Computed values

ωB97X-D3(BJ) predicts that gaseous [GaBr3]2 (name: gallium tribromide dimer) has a q_Hirshfeld per Ga atom of 0.34 e, a minimum Hirshfeld charge on a single Br atom of -0.17 e and a maximum Hirshfeld partial charge among the Br atoms of -0.01 e. ωB97X-D3(BJ) gives gaseous [(GaI3)2]⁺ (doublet, rearranged, cation of: gallium triiodide dimer) a q_Hirshfeld per Ga atom of 0.25 e, a minimum Hirshfeld charge on a single I atom of -0.02 e, a maximum Hirshfeld partial charge among the I atoms of 0.14 e, a Hirshfeld spin population ρ_spin of each Ga of 0.01, a lowest spin population on an individual iodine atom from Hirshfeld analysis of 0.00 and a maximum Hirshfeld spin population on a single I atom of 0.48. ωB97X-D3(BJ) gives gaseous [(GaBr3)2]⁺ (doublet, cation of: gallium tribromide dimer) a q_Hirshfeld per Ga atom of 0.37 e, a minimum Hirshfeld charge on a single Br atom of -0.05 e, a maximum Hirshfeld partial charge among the Br atoms of 0.11 e, a Hirshfeld spin population ρ_spin of each Ga of 0.01, a lowest spin population on an individual bromine atom from Hirshfeld analysis of 0.00 and a maximum Hirshfeld spin population on a single Br atom of 0.48.